| formula | space group | case | method | remark | vacancy–solute binding energy, positive for attraction [eV] |
|---|---|---|---|---|---|
| NbAl₃ | #139 | zinc diffusing by the vacancy mechanism, substitutional on the Al site, paired with V_Al | r2SCAN | not checked against measurements | -0.07 |